First-principles data

We ran DFT (PBE) on a sheet of WSSe (+0.75% equibiaxial in-plane strain) and found that its calculated E_g (direct) is 1.619 eV.
When CaCuOS in #47 (at a pressure of 4.5 GPa) is calculated with DFT (PBE), the maximum first-shell Cu–neighbour separation r_max is 2.186 angstrom and the relative change in volume ΔV/V_0 is -5.784 %.
When Co3SeGe2S in R3m (on the lattice of Co3SeSn2S) is calculated with DFT (PBEsol), the net magnetization is 0.1 μB per atom.
We ran DFT (PBEsol) on CaCd₂P₂ in #164 (+1.6% axial strain in the [11-20] direction) (remark: doubtful) and found that its static dielectric constant ε_0 is 23.
When PdNi₃Ge₄ in #6 (-3% axial strain in the [100] direction) is calculated with DFT (PBEsol), the maximum first-shell Ge–neighbour separation r_max is 2.807 angstrom and the average Poisson strain is 1.194 %.
We ran HSE06@PBE on PbZrO₃ in #62 and found that its calculated E_g is 3.8 eV.
When SnSi₃O₈ in #42 (at a pressure of 2 GPa) is calculated with SevenNet-l3i5 (machine-learned potential), the volume is 20 Å^3/atom.
We ran DFT (PBE) on PbZnSSe in #160 and found that its ΔE_f is -0.6 eV/atom.
When Cr3MnTe4 in P2/m is calculated with DFT (PBEsol), the ΔE_f is 0.0 eV/atom.
We ran DFT (PBEsol) on SnSi₃ in #166 (lattice parameters set to GeSi₃ values) and found that its frequency of the lowest Γ-point optical mode (negative values denote imaginary frequencies) is -93.28 cm^-1.
When delafossite AgTaN2 in R-3m (+0.5% biaxial strain in the (11-20) plane) is calculated with DFT (PBE), the hole effective mass (harmonic mean over directions) is 0.338 m0, the ΔE vs. the undeformed cell is 0.786 meV atom⁻¹ and the avg. in-plane stress (+ = tension) is 1.990 GPa.
We ran DFT (r2SCAN) on TiWO5 in Pmm2 and found that its a-axis lattice constant is 3.815 angstrom, its b is 12.67 angstrom, its c-axis length is 3.811 angstrom, its ρ is 5.620 g/cm³, its mean NN distance is 1.816 angstrom and its shortest Ti–neighbor distance in the first coordination shell is 1.741 angstrom.
We ran DFT (PBE) on Al4P2AsSb in P-42m and found that its ρ is 3.216 g/cm³, its mean NN distance is 2.458 angstrom, its a-axis lattice constant is 5.738 angstrom, its c-axis length is 5.747 angstrom and its mean distance between the aluminum site and the 4 closest atoms is 2.488 angstrom.
We ran SevenNet-l3i5 (machine-learned potential) on cubic Mn3Ga in Fm-3m (-0.5% biaxial strain in the (001) plane) (remark: not the ground state) and found that its volume is 12 Å^3/atom.
When CdZn₂O₃ in #186 (+0.8% axial strain in the [0001] direction) is calculated with PET-OMAD-S (machine-learned potential) (remark: without LO-TO splitting), the highest optical phonon frequency at Γ is 566 cm^-1.
We ran optB88-vdW on Ge₂Si₃ in #166 and found that its electron effective mass m* is 0.27 m0.